Computed values

Compound  Space group  System  Method  Remark  Result
Y6Si3Te2S  C2/m, monoclinic  -  LDA (VWN)  -  DOS near E_F (about ±0.4 eV) 0.326 states/eV per atom
HfTi2N2  C2/m, monoclinic  -  r²SCAN+SOC  -  DOS near E_F (about ±0.4 eV) 0.380 states/eV per atom
ordered Ta0.5Nb0.5Mo3  P4/mmm, tetragonal  +1% biaxial strain in the (100) plane  PBEsol  -  V/N 16 Å3/atom
TiNbO4  I-4m2, tetragonal  -2% uniaxial strain along [001]  r²SCAN  without LO-TO splitting  top zone-centre optical mode 612 cm⁻¹
MgSc2SeSTe2  P1  -  r²SCAN  -  static ε_r 8
Cs2KYNb2O8  P3m1  -  PBEsol  -  B_0 43 GPa
In3AlGa2P6  C2/m  -  r²SCAN  -  DOS near E_F (about ±0.4 eV) 0.456 states/eV per atom; Hill shear modulus 36.31 GPa; Young's modulus E in the Hill approximation 96.21 GPa; highest zone-center phonon frequency of the computed cell 275.5 cm⁻¹; Poisson's ratio (Hill) 0.325; speed of sound (longitudinal, polycrystalline) 5.198 km s⁻¹
Cu2GaBS4  I-4, tetragonal  -  r²SCAN  -  unit-cell edge length a 5.138 angstrom; unit-cell edge length c 9.850 angstrom; calculated density 4.290 g cm⁻³; mean NN distance 2.076 angstrom
RbLiMoO4  I-4, tetragonal  -  PBEsol  -  static ε_r 6
K5AuI4  I4/mmm, tetragonal  -  HSE06  -  computed band gap E_g 3.5 eV
ZrPdAl  P6_3/mmc, hexagonal  -  rev-vdW-DF2  -  formation enthalpy -0.7 eV/atom
Sr2BN2I  R-3m  -  PET-OMat-S (machine-learned potential)  -  Hill shear modulus 16.06 GPa; Young's modulus E in the Hill approximation 42.69 GPa; c11 77.90 GPa; c12 31.04 GPa; c13 22.71 GPa; c33 68.37 GPa